First-principles data

At the r²SCAN level, a defect pair of substitutional Ge on the Ga site and substitutional Ca on the Ga site in GaN (q = 0) shows an atoms-in-molecules (AIM) charge of one nitrogen atom 3.7 Å from the defect's center of -1.67 e, an atoms-in-molecules (AIM) charge of one gallium atom 4.0 Å from the defect's center of 1.61 e, an average Bader charge of 2 Ga atoms 4.2 Å from the defect center of 1.62 e and an average Bader charge of 2 Ga atoms 4.6 Å from the defect center of 1.62 e.
According to r2SCAN on r2SCAN+rVV10 geometries, a surface N atom (bonded to 5 Ti, and to Zr of the adsorbate; 0.1 Å above the adsorbate-free surface's top heavy atom) beside the adsorbed product of the step ZrCp(NMe2)3 → Zr(C5H5)(NMe2)2* + NMe2* on clean TiN(100) surface (adsorbed at a surface density of 0.86 × 10¹⁴ per cm²) (remark: the program warned about the relaxation's electronic state; the product may have lower forms) has a N Bader charge (ground state) of -1.92 e and a N Bader charge (core-hole state, incl. hole charge) of -1.59 e.
According to r²SCAN, a defect pair of substitutional Si on the Al site and substitutional Sc on the Al site in AlN (q = +1) has an atoms-in-molecules (AIM) charge of one nitrogen atom 3.4 Å from the defect's center of -2.40 e, an average Bader charge of 2 Al atoms 3.5 Å from the defect center of 2.40 e, an atoms-in-molecules (AIM) charge of one nitrogen atom 3.5 Å from the defect's center of -2.25 e, an average Bader charge of 4 Al atoms 4.1 Å from the defect center of 2.40 e and an atoms-in-molecules (AIM) charge of one aluminum atom 4.6 Å from the defect's center of 2.40 e.
At the r2SCAN on r2SCAN+rVV10 geometries level, an N atom (in C8H17N2Ni; bonded to 2 C and Ni; accepting an H bond from O; one of 2 alike) of the adsorbed product of the step O-H* + Ni(iPr-amd)2 → O-Ni(iPr-amd)* + HiPr-amd (iPr-amd = N,N'-diisopropylacetamidinato) on low-cristobalite SiO2 (101) facet terminated by single silanols at 4.9/nm² (adsorbed at a surface density of 0.61 × 10¹⁴ per cm²) (remark: the product may have lower forms) shows a N Bader charge (ground state) of -1.28 e, a N Bader charge (core-hole state, incl. hole charge) of -1.21 e, an adsorbate's uptake of Bader electrons in response to core ionisation (overstates the charge transfer) of 0.18 and a peak-to-peak variation of the initial-state nitrogen 1s shift among like atoms of 0.30 eV.
At the r²SCAN level, a defect pair of substitutional Ti on the Si site and substitutional C on the Si site in β-Si3N4 (charge 0, atom: N with 1 C at 1.47 Å, 1 Si at 1.75 Å and 1 Ti at 1.92 Å, 1.5 Å from the defect) shows a net Bader charge on N in the ground state of -1.60 e and a shift in the QTAIM atomic charge of N from its value in the defect-free crystal of 0.71 e.
At the r²SCAN level, Al on B's site next to C on B's site in h-BN [P63/mmc] (at the measured lattice, charge -1) shows an atoms-in-molecules (AIM) charge of one nitrogen atom 1.0 Å from the defect's center of -1.84 e, an atoms-in-molecules (AIM) charge of one nitrogen atom 1.8 Å from the defect's center of -2.24 e, an atoms-in-molecules (AIM) charge of one nitrogen atom 2.2 Å from the defect's center of -1.82 e, an average Bader charge of 2 B atoms 2.2 Å from the defect center of 2.21 e, an atoms-in-molecules (AIM) charge of one nitrogen atom 2.3 Å from the defect's center of -2.24 e and an atoms-in-molecules (AIM) charge of one boron atom 2.7 Å from the defect's center of 1.11 e.
According to r2SCAN on r2SCAN+rVV10 geometries, an N atom (bonded to 2 C and P; one of 3 alike) of intact adsorbed P(NMe2)3 on bare Cu(111) (coverage 1.14 per nm²) (remark: the hole is probably overscreened in this small cell) has a N Bader charge (core-hole state, incl. hole charge) of -1.31 e and an adsorbate's uptake of Bader electrons in response to core ionisation (overstates the charge transfer) of 0.55.